{"formula": "orthorhombic Cu1 Ru4 Ta3", "sg": "#47", "xc": "r2SCAN", "density ρ [g/cm³]": 13.98, "decomposition energy (negative if stable) [meV/atom]": 7, "E_coh per atom [eV/atom]": 6.97, "density of states at the Fermi energy [per eV per atom]": 0.27}
{"formula": "monoclinic Al1 Ra2", "sg": "#12", "xc": "optB86b-vdW", "density ρ [g/cm³]": 5.47, "decomposition energy (negative if stable) [meV/atom]": 74, "density of states at the Fermi energy [per eV per atom]": 1.44}
{"formula": "triclinic B6 Mn1 O18 Sr6 Y1", "sg": "#2", "xc": "r2SCAN+U", "density ρ [g/cm³]": 4.30, "decomposition energy (negative if stable) [meV/atom]": -8}
{"formula": "orthorhombic Ge5 Y3", "sg": "#43", "xc": "r2SCAN", "density ρ [g/cm³]": 6.08, "decomposition energy (negative if stable) [meV/atom]": 0, "E_coh per atom [eV/atom]": 4.75, "density of states at the Fermi energy [per eV per atom]": 0.35}
{"formula": "monoclinic zinc tungstate", "sg": "#13", "xc": "r2SCAN", "density ρ [g/cm³]": 7.91, "decomposition energy (negative if stable) [meV/atom]": -54, "E_coh per atom [eV/atom]": 5.61, "experiment": "density = 7.87 g/cm³"}
{"formula": "tetragonal Al2 Be1 N4 Si1", "sg": "#121", "xc": "r2SCAN", "density ρ [g/cm³]": 3.25, "decomposition energy (negative if stable) [meV/atom]": 50, "E_coh per atom [eV/atom]": 5.82}
{"formula": "NaCa3MgFeSi4O14", "sg": "P1", "xc": "r2SCAN", "density ρ [g/cm³]": 3.02, "decomposition energy (negative if stable) [meV/atom]": 28, "E_coh per atom [eV/atom]": 5.98}
{"formula": "monoclinic Ga2 La4 O9", "sg": "#14", "xc": "r2SCAN", "density ρ [g/cm³]": 5.68, "decomposition energy (negative if stable) [meV/atom]": -4, "E_coh per atom [eV/atom]": 6.35}
{"formula": "alumotantite (aluminum tantalate)", "xc": "r2SCAN+rVV10", "density ρ [g/cm³]": 7.56, "decomposition energy (negative if stable) [meV/atom]": -34, "E_coh per atom [eV/atom]": 7.18, "experiment": "density = 7.47 g/cm³ (alumotantite)"}
{"formula": "tetragonal Ba11 C2 N10", "sg": "#136", "xc": "r2SCAN", "density ρ [g/cm³]": 5.12, "decomposition energy (negative if stable) [meV/atom]": 29, "E_coh per atom [eV/atom]": 4.43}
{"formula": "tetragonal Ac1 Ag1 O1 S1", "sg": "#129", "xc": "r2SCAN", "density ρ [g/cm³]": 7.91, "decomposition energy (negative if stable) [meV/atom]": -38, "E_coh per atom [eV/atom]": 5.27}
{"formula": "V3Te", "sg": "Pm-3n", "xc": "r2SCAN", "density ρ [g/cm³]": 7.89, "decomposition energy (negative if stable) [meV/atom]": 161, "density of states at the Fermi energy [per eV per atom]": 0.62}
{"formula": "monoclinic mercurous nitrite", "sg": "#14", "xc": "r2SCAN+D4", "density ρ [g/cm³]": 6.15, "decomposition energy (negative if stable) [meV/atom]": 145}
{"formula": "PdCu5Al2", "sg": "P-4m2", "xc": "r2SCAN", "density ρ [g/cm³]": 7.93, "decomposition energy (negative if stable) [meV/atom]": 38, "E_coh per atom [eV/atom]": 4.14, "density of states at the Fermi energy [per eV per atom]": 0.31}
{"formula": "monoclinic Ho1 Mo1 O6 Sr2", "sg": "#14", "xc": "r2SCAN", "density ρ [g/cm³]": 6.41, "decomposition energy (negative if stable) [meV/atom]": 3}
{"formula": "rhombohedral Mg1 O6 Sb3", "sg": "#148", "xc": "r2SCAN+rVV10", "density ρ [g/cm³]": 5.95, "decomposition energy (negative if stable) [meV/atom]": 231, "E_coh per atom [eV/atom]": 4.34, "density of states at the Fermi energy [per eV per atom]": 0.32}
{"formula": "clinopyroxene zinc metasilicate", "sg": "#15", "xc": "r2SCAN", "density ρ [g/cm³]": 4.24, "decomposition energy (negative if stable) [meV/atom]": 28, "E_coh per atom [eV/atom]": 5.40, "experiment": "ZnSiO3 (amorphous): density = 3.86 g/cm³ (glass)"}
{"formula": "hexagonal C1 S1 Sc2", "sg": "#194", "xc": "r2SCAN", "density ρ [g/cm³]": 3.62, "decomposition energy (negative if stable) [meV/atom]": 7, "E_coh per atom [eV/atom]": 6.20, "density of states at the Fermi energy [per eV per atom]": 0.02}
{"formula": "Pt7Cu", "sg": "Fm-3m", "xc": "r2SCAN", "density ρ [g/cm³]": 19.95, "decomposition energy (negative if stable) [meV/atom]": -10, "E_coh per atom [eV/atom]": 5.52, "density of states at the Fermi energy [per eV per atom]": 1.17, "experiment": "density = 19.958 g/cm³ (kitagohaite, Ca7Ge type, calculated from X-ray cell)"}
{"formula": "cubic potassium hexahydridosilicate", "sg": "#225", "xc": "r2SCAN+rVV10", "density ρ [g/cm³]": 1.64, "decomposition energy (negative if stable) [meV/atom]": -90, "E_coh per atom [eV/atom]": 2.57}
{"formula": "Cu2HgO4", "sg": "I41/a", "xc": "r2SCAN", "density ρ [g/cm³]": 8.38, "decomposition energy (negative if stable) [meV/atom]": 0, "E_coh per atom [eV/atom]": 3.36}
{"formula": "Cs2CuNbTe4", "sg": "Fddd", "xc": "r2SCAN+rVV10", "density ρ [g/cm³]": 5.00, "decomposition energy (negative if stable) [meV/atom]": 5, "E_coh per atom [eV/atom]": 3.63}
{"formula": "orthorhombic O5 Sr1 Zr2", "sg": "#63", "xc": "r2SCAN", "density ρ [g/cm³]": 5.00, "decomposition energy (negative if stable) [meV/atom]": 46, "E_coh per atom [eV/atom]": 7.03}
{"formula": "orthorhombic C2 Ga1 V5", "sg": "#71", "xc": "r2SCAN+rVV10", "density ρ [g/cm³]": 6.44, "decomposition energy (negative if stable) [meV/atom]": 45, "E_coh per atom [eV/atom]": 5.89, "density of states at the Fermi energy [per eV per atom]": 0.38}